monoclinic HfO2 (P21/c), S on O's site, on the O site with 3 Hf neighbours at a mean 2.08 Å, net spin 1 μB at charge +3 and 0 μB at charge +2
functional: HISS
remark: it has rearranged away from the named sites; one charge is never the lowest (negative U); the host also self-traps holes; such barriers missed their lab check, and real ones can be far lower
classical hole trapping barrier from configuration-coordinate potential energy curves, defect charge +2 before capture: 0.00 eV
Marcus barrier for valence-band hole capture by the +2 charge state: 0.01 eV

amorphous SiO2 with 4.1×10¹⁴ OH/cm², reaction O-H* + HfCpCl3 → O-Hf(C5H5)Cl2* + HCl (HfCpCl3 = trichloro(cyclopentadienyl)hafnium) at a full inhibitor layer of acetic acid (bound by AcOH + OH* → C2H3O2* + H2O; 3.4 per nm²), 1.45 nm² cell
functional: HSE06-D3(BJ)//r2SCAN+rVV10
remark: not checked against measurements; one patch of a glass that a learned potential made; the separated products may be too high; the slab has a lower form
ΔE, separated reactants → separated products: 0.32 eV

bare (010) surface of NiSi (space group Pnma, b < a and b < c), surface Ni atom (bonded to H and 4 Si, and to Si of the adsorbate; 0.2 Å above the adsorbate-free surface's top heavy atom) beside intact adsorbed SiH4, coverage 0.89 per nm²
functional: r2SCAN+rVV10
remark: the thin slab distorts; the surface is metastable, as it has a lower form; at best metastable, as a reacted form is lower
d(Ni–H): 1.59 angstrom
minimum Ni–Si bond length: 2.27 angstrom
length of the longest nickel–silicon bond: 2.39 angstrom
interatomic distance of the Ni-Si bond (substrate to adsorbate): 2.36 angstrom

Hf0.5Zr0.5O2 in the tetragonal P42/nmc phase with 18.8% tin substitution on the cation sublattice, stress-free, one quasi-random Hf13Zr13Sn6O64 cell
functional: r2SCAN+rVV10
remark: this method missed its lab check
energy referenced to the polar Pca21 structure: 40.6 meV per formula unit